mBEEF gives O4 Sn2 Ti1 [P4_2/mbc] ([110] axis strained uniaxially by -3%) a conduction-band effective mass of 1.45 m₀.

HSE06 gives Hf1 Sc2 Zn6 Zr3 [I4mm] (ε_biax = -1% in the (001) plane) a calculated band gap E_g of 0.00 eV.

r²SCAN predicts that Hg1 Pb1 Se2 [C2/m] has an E_f of -0.37 eV per atom.

optB88-vdW predicts that Cu9 Ge1 Zn2 [P4/mmm] has an E_f of -0.02 eV per atom.

PBEsol+DMFT predicts that Ba1 Ca1 O6 Ru2 [Pmn2_1] has a largest persistent d-electron local moment in the paramagnet of 1.189 μ_B, a maximum equal-time d-shell moment of 1.851 μ_B and a m*/m_band of 2.477.

PBEsol gives Al3 Cu1 Rh4 [Pmmm] (under 4.5 GPa) a density of electronic states g(E) within roughly 0.2 eV on either side of the Fermi level of 0.413 states/eV per atom.

mBJ gives Al4 Ga1 P5 [I-4] a calculated band gap E_g of 2.43 eV.

PET-OMat-S (machine-learned potential) gives Mo2Si [I4/mcm] a volume per atom of 14.6 A^3/atom.

r²SCAN predicts that Ni5 Sn1 [Cmmm] (ε_biax = +3% in the (001) plane) has a unit cell dimension a of 3.787 Å, a length of lattice vector b of 10.93 Å, a unit-cell edge length c of 3.497 Å, a theoretical density of 9.457 g/cc, an average nearest-neighbor distance of 2.468 Å and a minimum first-shell coordination distance d_min of Ni of 2.416 Å.

SevenNet-l3i5 (machine-learned potential) gives Cr1 Ru1 Ta2 [Fm-3m] an E_f of -0.30 eV per atom.

LDA gives Cd2 Pb1 Se1 Te2 [P3m1] (under 2 GPa) a direction-averaged hole mass m_h (harmonic mean) of 0.289 m₀.

r²SCAN predicts that Cs2NaYbCl6 [Fm-3m] (-1.2% biaxial strain in the (001) plane) has a volume per atom of 29.6 A^3/atom.